Computed values

* AgLaTe (#129), under uniaxial strain of -1.5% in the [100] direction: PET-MAD-S 1.6 (machine-learned potential) frequency of the lowest Γ-point optical mode (negative values denote imaginary frequencies) 33.66 cm-1
* AlGa2B3N2Sb4 (#8), lattice fixed to that of Ga2AlB3N2As4: DFT (PBEsol) frequency of the lowest Γ-point optical mode (negative values denote imaginary frequencies) -45.80 cm-1